First-principles data

Within PBE0, CuAg2TaS2Te2 in No. 35 is found to have a calculated VBM–CBM gap of 2.91 eV.
A fluorine dopant on an oxygen site in rutile-type IrO2 (1/16 substitution) was studied in PBEsol, where its electronic density of states near the Fermi level (within about 0.4 eV) equals 0.453 states/eV per atom.
The (311) surface of diamond-cubic Ge in Fd-3m (8.7 Å film, hydrogen-capped) was studied in r²SCAN (remark: doubtful: it includes the strain energy of another functional's geometry), where its surface energy referenced to the bulk and molecular H2 equals 0.523 J/m².
A (001)-oriented surface of GeSiO4 in No. 4 (7.0 Å slab) was studied in PBE+D3(BJ), where its electron affinity χ equals 5.08 eV.